Task: estimate the ωB97M-V/C-PCM//B3LYP-D4 result for H3O⁺-mediated In–N bond hydrolysis in In(OH)2(H2O)–NHIn(OH)2(H2O) (InN cluster model) in aqueous solution (3 additional explicit water molecules, 1 M etchant, hydrolysis) (remark: this method missed its lab check; the metal has fewer neighbors than in many solids, so may react far more easily than its film; the metal may hold too few waters; ωB97M-V's barriers on metals are below measured ones; forms with a further bridge, which can be much lower, were left out).
Answer: Gibbs energy barrier at 25 °C (largest rise from the reactants or any minimum reached first) 79.3 kJ/mol and log10 of the Eyring rate per bond in s⁻¹ (25 °C, 1 mol/L of etchant) -1.1

Task: estimate the r2SCAN meta-GGA result for Sb at the Mo position (Sb(Mo)) in tetragonal Mo2N in I4_1/amd, no. 141.
Answer: Bader charge of Sb 0.33 e, magnetic moment of Sb 0 μB, relaxation volume 6.6 Å³, shortest Sb-N distance 2.34 Å and shortest Sb-Mo distance 2.74 Å

Task: estimate the r²SCAN+rVV10 result for the band of the symmetric In-C stretch of CH3 bonded to In (one mode per cell) at the reacting site after the step O-SiMe3* + InMe3 → O-InMe2* + SiMe4 (earlier: SiMe3(NMe2) binds at O-H and loses NMe2 as HNMe2) on hydroxylated α-cristobalite SiO2(101) (single silanols, 4.9 OH/nm²) (cell area 1.6 nm²) (remark: such values missed their lab check in r2SCAN+rVV10; the product may have lower forms; less sure, as it couples to atoms that were held).
Answer: harmonic wavenumber 485 cm-1 and harmonic wavenumber with D in place of H 441 cm-1

Task: estimate the r2SCAN meta-GGA result for a Zn atom (bonded to 4 O; 3.28 Å from the defect) at interstitial H (charge +1; as a hydroxyl; nearest metals Zn at 2.3 Å, Zn at 2.5 Å, In at 2.7 Å, In at 2.7 Å and In at 2.7 Å) in amorphous In-Zn mixed oxide with a molar In-to-Zn ratio of 1:2 (remark: not checked against measurements; a learned potential made the glass; without the cell's charged background, about 0.2 eV higher per unit of positive charge; with the core hole its sign may differ).
Answer: initial-state Zn 1s binding-energy shift (relative to its element's mean in the defect-free film) -0.28 eV and initial-state Zn 1s binding-energy shift (relative to the same atom without the defect) 0.15 eV

Task: estimate the HSE06 + one-dimensional multiphonon theory result for Re at the Ti position (Re(Ti)) in tetragonal SrTiO3 in I4/mcm, no. 140 (net magnetization 0 μB (q = +3), 1 μB (q = +2)) (remark: the carrier changes its orbital on the way; depends on the cell's size; may include a distortion of the host itself; depends on where the coupling is taken; such values missed their lab check badly, and real capture can be far faster).
Answer: direct multiphonon capture cross-section at 300 K (hole capture at charge +2) 3.8e-20 cm², direct multiphonon capture cross-section at 150 K (hole capture at charge +2) 1.4e-20 cm², direct multiphonon capture cross-section at 450 K (hole capture at charge +2) 1.1e-19 cm², direct multiphonon capture coefficient at 300 K (hole capture at charge +2) 2.5e-13 cm³/s and activation energy of the capture cross-section near 300 K (hole capture at charge +2) 0.06 eV

Q: What does GGA-PBEsol give for perovskite SrHfO3 with 1 La and 1 Li both substituting for Sr per 8 formula units (Pm-symmetry configuration, lowest in energy of those found, stress σ = 0, pseudocubic directions with c ≥ b ≥ a) (remark: the same calculation in PBEsol on the r2SCAN+rVV10 structure missed its lab check)?
A: The optical permittivity along a is 4.47, the optical permittivity along b is 4.44 and the optical permittivity along c is 4.45.

Task: estimate the r²SCAN+rVV10 result for HNMe2 adsorbed on Cu(100), with half a layer of Cl in fourfold hollows (c(2×2)) (0.99 intact molecules per nm²).
Answer: net Bader charge on the adsorbate 0.03 e and work function change on adsorption -0.34 eV

Q: What does r²SCAN+rVV10//rev-vdW-DF2 give for the reaction Al(N(CH3)2)2* + ZrBr4* → Al(N(CH3)2)2Br* + ZrBr3* on Al-terminated D023-ZrAl3(110) (remark: the same calculation in rev-vdW-DF2 missed its lab check)?
A: The activation barrier from the separately adsorbed reactants is 0.67 eV.

Q: What does optB88-vdW on rev-vdW-DF2 geometries give for an ordered monolayer of the carboxylic acid C5H10O2 (R-COOH → RCOO* + ½ H2, R = butyl) on bare Ir(111) substrate (5.24 molecules/nm², 1 per cell) (remark: not checked against measurements; noisy by about 0.05 eV)?
A: The work function of the uncoated surface is 5.77 eV.

Task: estimate the HISS result for N on O's site in HfO2 in Pca21 (on the O site with 3 Hf neighbours at a mean 2.10 Å, net spin 1 μB at charge +2 and 0 μB at charge +1, in a metastable form at charge +1).
Answer: mass-weighted displacement ΔQ between the charge states (+2/+1) 2.74 amu^½ Å and largest displacement of an atom between the charge states (+2/+1) 0.20 Å

Q: What does r2SCAN meta-GGA give for the F–Zr complex (F(O)–Zr(Y)) in C-type Y2O3 (charge-state-specific ground-state geometry) (remark: not checked against measurements)?
A: The relaxation volume (charge -1, Fermi level at the valence band top) is 3.6 Å³ and the relaxation volume (charge -1, Fermi level at the conduction band bottom) is -0.8 Å³.

Q: What does r2SCAN meta-GGA give for Ag on Zr's site in ZrO2 in P42/nmc?
A: The distance from the Ag atom to its nearest neighbour, O (charge +1) is 1.94 Å and the displacement of the Ag atom from the lattice site (charge +1) is 0.28 Å.

Task: estimate the PBEsol on HSE06 geometries result for Pd at the Ga position (Pd(Ga)) in β-Ga2O3 in C2/m, no. 12 (charge 0, spin 1/2, on the Ga site with 6 O at a mean 2.00 Å, about C1 symmetry, nucleus: O with 2 Ga at 1.81 to 1.89 Å and 1 Pd at 2.17 Å, 2.17 Å from the atom with the most spin).
Answer: isotropic ¹⁷O hyperfine coupling a -84.6 MHz, axial ¹⁷O hyperfine coupling b (A∥ = a + 2b) -26.1 MHz, quadrupole coupling eQVzz/h of ¹⁷O 5.02 MHz and net spin on the atom (in its Voronoi cell) 0.168 electrons

Task: estimate the r²SCAN+rVV10//rev-vdW-DF2 result for SiI2OCH3 adsorbed on the Si-terminated NbSi2(10-12) surface pre-covered by 11.7 O nm⁻² (surface cell area 1.53 nm²) (remark: the same calculation in rev-vdW-DF2 missed its lab check on clean surfaces; the surface itself rearranges; the layer rearranges into a lower form than its reference; may include a further rebuilding of the surface).
Answer: formation energy (against CH4(g), H2O(g), SiH4(g), HI(g) and H2(g)) -3.17 eV

Q: What does GGA-PBEsol give for calcium-doped Hf0.5Zr0.5O2 in the polar Pca2_1 phase, Ca on 6.25% of cation sites with compensating V_O on 3.12% of O sites (polar-phase (111) in-plane lattice, ε_∥ = -2%, this phase in its lowest-energy epitaxial orientation, single quasirandom Hf15Zr15Ca2O62 supercell) (remark: not checked against measurements)?
A: The energy relative to the polar Pca21 film is 0.0 meV per formula unit.

Q: What does BEEF-vdW on rev-vdW-DF2 geometries give for an ordered monolayer of the carboxylic acid C19H38O2 (R-COOH → RCOO* + ½ H2, R = octadecyl) on bare TiN(100) (3.74 molecules per nm², 1 per cell) (remark: this kind of calculation missed its lab check; such changes were mostly too negative)?
A: The change in work function on coating is 0.27 eV.